AlCo (P4/mmm), -2% biaxial strain in the (001) plane by PBE => electronic DOS in a window of about ±0.4 eV centered on the Fermi energy 0.432 states/eV per atom